Calculated properties

crystal  system  method  remark  result
wurtzite GaN  Li–Si defect pair (Li_Ga–Si_Ga), q = 0, point group Cs  DFT-r2SCAN  -  average distance between the defect Si atom and 4 neighboring N atoms 1.776 Å; average distance between the defect Li atom and 3 neighboring N atoms 1.991 Å; net μ_spin 1 μ_B
polar orthorhombic (Pca21) ZrO2 with Be on 3.12% of the cation sites and compensating vacancies on 1.56% of the O sites  (111) film at -2% biaxial strain, one quasi-random Zr31BeO63 cell, uniform polarization reversal through the tetragonal structure  DFT (LDA)  not checked against measurements  energy barrier for polarization reversal 18.1 meV per formula unit; end-point energy difference of the switching path (final minus initial) at fixed dopant arrangement -3.5 meV per formula unit; Ps along c (ΔP/2) 55.3 μC/cm²